{"formula": "gaseous MoCl5(NH3)", "xc": "PBE0-D3(BJ)", "dipole moment μ [D]": 3.23, "energy of the highest occupied molecular orbital [eV]": -7.36, "computed HOMO-LUMO energy gap [eV]": 2.54, "ZPE correction to the electronic energy [kJ mol⁻¹]": 121.2, "S° at T = 298 K [J/(mol K)]": 443, "harmonic frequency of the strongest IR band [1/cm]": 378}
{"formula": "low-cristobalite SiO₂(101) (single-silanol coverage: 4.9 nm⁻²)", "case": "band of the O-H stretch of OH bonded to Si (the lower in wavenumber of 2 such; one mode per cell) at the reacting site after the step O-H* + SiH2I2 → O-SiH2I* + HI, 1.6 nm² supercell", "xc": "rev-vdW-DF2", "remark": "not checked against measurements; the product may have lower forms", "IR intensity per cell with the field normal to the surface [km/mol]": 150}
{"formula": "SiH3(NMe2) adsorbed on bare α-MoO3(010)", "case": "coverage 0.77 × 10¹⁴ cm⁻², molecular state", "xc": "RPBE-D3//r²SCAN+rVV10", "remark": "not checked against measurements; the gap nearly closes, so it's sensitive to the cell and method; at best metastable, as a reacted form is lower in r2SCAN+rVV10", "ΔE_ads (negative means binding) [eV]": -0.48}
{"formula": "a-Si₂N₂O", "case": "reaction Si-N + HBr → Si-Br + H-N of one molecule with one Si-N bond, attack at Si bearing 2 O and 2 N, one 1.75 Å bond chosen as representative, leaving N attached to 3 Si with its other bonds 131° and 132° from it", "xc": "r²SCAN on r²SCAN+rVV10 geometries", "remark": "barely checked against measurements; a learned potential made the glass; probably about 0.2 eV too low, to judge by coupled cluster on molecules", "transition-state energy relative to the gas-phase molecule and pristine glass [eV]": 3.40, "activation energy Ea from the lowest-energy pre-reaction state at the bond [eV]": 1.51}
{"formula": "O_i in a-In-Zn-O (In:Zn = 1:2)", "case": "site whose q = 0 relaxed structure is a peroxide, In–O distances 2.23 and 2.32 Å to one O and 2.19, 2.29 and 2.41 Å to its partner", "xc": "HISS", "remark": "a learned potential made the glass; not checked against measurements, and a related check on crystals missed; one site in one model", "trap depth Ec − Et (0/2−) [eV]": 1.10, "trap level Et − Ev (0/2−) [eV]": 2.03}
{"formula": "amorphous InGaZnO₄", "case": "O atom (bonded to 1 In and 3 Zn at 1.93 to 2.16 Å), undefected host, quenched structure no. 5", "xc": "LAK on r²SCAN geometries", "remark": "such values missed their lab check; a learned potential made the glass", "¹⁷O quadrupolar coupling constant C_Q [MHz]": 1.50}
{"formula": "Σ33 (225)[1-10] symmetric tilt grain boundary in fcc Ir", "xc": "LAK + Landauer transport", "remark": "the same calculation in r2SCAN missed its lab check", "areal resistance [fΩ m²]": 0.624, "average probability of electron reflection [%]": 55.4, "Landauer G/A [×10¹⁵ S/m²]": 0.8882}
{"formula": "InP (indium phosphide)", "sg": "F-43m", "case": "compression ∥ [100], all other σij = 0", "xc": "DFT-r2SCAN", "min. In-P distance at max. stress (neighbors defined at zero strain) [Å]": 2.57, "maximum In–P bond length at peak stress (bonds as defined in the unstrained crystal) [Å]": 2.57}
{"formula": "CaNi₄Sn₂ intermetallic", "sg": "I4/mcm", "case": "r2SCAN-optimized geometry", "xc": "PBEsol + Boltzmann transport with a constant relaxation time", "remark": "the same calculation in r2SCAN missed its lab check on Hall coefficients for a constant mean free path; so anisotropic that a polycrystal's value can lie far from the mean", "initial slope dρ_H/dB of the ordinary Hall resistivity for B ∥ a at 295 K (negative if electron-like) [×10⁻¹⁰ m³/C]": -0.514, "295 K low-field ordinary Hall coefficient (B along c, electrons negative, holes positive) [×10⁻¹⁰ m³/C]": -2.96, "direction-averaged ordinary low-field Hall coefficient RH at 295 K (negative for electrons) [×10⁻¹⁰ m³/C]": -1.33}
{"formula": "transformation of SiHF₂(SiH₃) plus H₂O into SiHF₂(OH) plus SiH₄ under aqueous conditions", "case": "1 M undissociated species in pure water, implicit solvent only", "xc": "DLPNO-CCSD(T)/CBS//B3LYP-D4 plus ωB97M-V/SMD solvation", "remark": "checked against only a few measurements", "Gibbs free energy of reaction at 25 °C [kJ mol⁻¹]": -132.5}
{"formula": "bare TiN(100)", "case": "reaction Hf(NMe2)4 → C8H23HfN4* + H* (by C-H scission, on the surface's metal atoms; Hf(NMe2)4 = tetrakis(dimethylamido)hafnium) at a full inhibitor layer of aniline (bound by aniline → C6H6N* + ½ H2; 4.5 per nm²), 1.78 nm² cell, gas at 10 Pa", "xc": "transition-state theory on optB88-vdW//r²SCAN+rVV10", "remark": "not checked against measurements; from a constrained structure, not a true saddle; with estimated vibrations", "log10 of the reaction probability at 250 °C": -35.8}
{"formula": "β-Si₃N₄(0001) with OH and NH coverages of 6.0 and 6.0 nm⁻²", "case": "etch step (*N)SiF3 + H2O(g) → *NH + SiF3(OH)(g) (H2O breaking the last Si-N back bond; once the site has reacted with 2 HF), 1.50 nm² supercell", "xc": "transition-state theory on HSE06-D3(BJ)//r²SCAN+rVV10", "remark": "r2SCAN+rVV10 missed its lab check on barriers; the surface is metastable, as it has a lower form", "log base 10 of the number of barrier crossings per second per open site from the gas at 25 °C and 1 Torr": -14.9, "log base 10 of the number of barrier crossings per second per open site from the gas at 250 °C and 1 Torr": -7.9, "log base 10 of the number of barrier crossings per second per open site from the gas at 600 °C and 1 Torr": -4.0, "log₁₀ of the surface reaction rate constant k (s⁻¹) from the adsorbed state at 25 °C": -12.8, "log₁₀ of the surface reaction rate constant k (s⁻¹) from the adsorbed state at 250 °C": -2.3, "log₁₀ of the surface reaction rate constant k (s⁻¹) from the adsorbed state at 600 °C": 3.2}